DFT results

Compound, System, Method, Density of states within about 0.4 eV of the Fermi level [states/eV per atom]
fluorite-type CuAl2, "zinc-on-aluminum substitution, 1 of 16 replaced", PBEsol+SOC, 0.278